Calculated properties

formula, case, theory, remark, energy relative to the bulk monoclinic (P21/c) phase and free H2O at 0 K [meV per cation]
"substrate-free Hf0.5Zr0.5O2 film 5 cation layers thick, cut parallel to the (111) plane of the monoclinic P21/c crystal", "Hf and Zr on alternating planes, each surface covered with 4 H2O per 49 Å² cell", r2SCAN+rVV10, not checked against measurements, -49.1
"slab model of the orthorhombic Pbcn ZrO2 (001) surface (free-standing, 6 cation layers)", "1 adsorbed H2O per face per 28 Å² surface unit cell, indices based on a 5.0 × 5.6 × 5.2 Å unit cell", HSE06 on r2SCAN+rVV10 geometries, not checked against measurements; the Pbcn crystal isn't quite a minimum; it may have no barrier to the lower form; only metastable, 345.6
a free-standing (100) film of 6 cation layers cut from monoclinic (P21/c) HfO2, with 4 H2O taken up on each face per 27 Å² cell, r2SCAN on r2SCAN+rVV10 geometries, not checked against measurements, -248.1